DFT results

According to r2SCAN, a stack of monoclinic HfO2(010) between W(110) electrodes (interface 2) (remark: one small model of the interface) has an areal density of W-Hf bonds from electrode to oxide of 4.7 per nm², a mean length of W-Hf bonds from electrode to oxide of 3.08 Å, an areal density of W-O bonds from electrode to oxide of 13.1 per nm² and a mean length of W-O bonds from electrode to oxide of 2.15 Å.